DFT results

According to DFT (PBE), the (11-20) face of Nb2CN in P3m1 (slab thickness = 4.9 Å) has a work function of 3.96 eV.

According to rev-vdW-DF2, a sheet of WSeTe in Pnnm (1 layer) has a calculated smallest direct gap of 1.377 eV.

At the DFT (PBEsol) level, the (1 1 0) face of lanthanum platinum silicide (LaPt2Si2) in P4/nmm (slab thickness = 8.5 Å) shows a surface energy of 1.37 J/m2.

According to MACE-MPA-0 (machine-learned potential), the neutral point defect v_In in indium gallium aluminum oxide (InGaAl2O6) in R3 (pure-element reservoirs, 40-atom supercell) has a formation energy of 7.24 eV.

At the PBE+D3(BJ) level, the (0 0 1) face of Cu (slab thickness = 7.2 Å) shows a work function of 4.65 eV. When the (001) surface of Cu (Fm-3m) is measured, the work function is 4.6 eV (single crystal, (001) face).

At the HSE06@PBE level, the (0001) surface of SrCd2P2 in P-3m1 (7.3 Å film) shows an electron affinity of 3.22 eV.

According to DFT (PBEsol), the (1 0 0) face of trirutile CoSb2O6 (slab thickness = 4.7 Å) has a mean distance to the nearest neighbour of 1.940 Å, a distance between the film's outermost nuclei of 4.338 Å and a shortest distance between two atoms of 1.912 Å.

According to PET-OMAD-S (machine-learned potential), SnPbSi4Ge6 in C222 has a volume of 23.9 Å³/atom.

At the DFT (PBE) level, a (0001) thin film of Fe3Sn intermetallic (approx. thickness 8 Å, Si instead of the outermost Sn) shows a magnetic moment of 1.75 μB/atom.

At the DFT (PBE) level, the point defect Sb_Nb (site 1 of 2) in tantalum niobium nitride (TaNbN2) in Cm (1/6 substitution) shows a substitution energy of 5.28 eV.

At the DFT (PBE) level, a neutral Sb-on-Se antisite (site 2 of 2) in a sheet of BiSb3Te4Se2 (20-atom cell) shows a height between the outermost atoms of 7.640 Å, a mean outward shift of the defect site's first shell of neighbours of -0.017 Å and a largest shift of a host atom of 0.134 Å.

According to DFT-LDA, the point defect Sn_Sb (next to 1 Al and 3 Ga) in indium gallium aluminum antimonide (InGa2Al2Sb5) in R3m (1/20 substitution) (remark: doubtful: it includes the strain energy of another functional's geometry) has a substitution energy of 0.65 eV.

According to PBE+D3, the neutral point defect v_Zn (site 2 of 4) in magnesium cadmium zinc oxide (MgCdZn4O6) in P3m1 (pure-element reservoirs, 36-atom supercell) (remark: doubtful: it includes the strain energy of another functional's geometry) has a formation energy of 5.95 eV.

According to r2SCAN+rVV10, a sheet of Hf2SSe2Te in Pm (2 layers) has an electron affinity of 4.90 eV.

At the DFT (PBE) level, the (1 0 0) face of AgCuAu2Sn2 intermetallic in Immm (slab thickness = 4.1 Å) shows a mean distance to the nearest neighbour of 2.708 Å, a distance between the film's outermost nuclei of 3.359 Å and a shortest distance between two atoms of 2.662 Å.

According to rev-vdW-DF2, the (1 1 0) face of chalcopyrite LiInTe2 (slab thickness = 11.5 Å) has an ionization potential of 5.75 eV.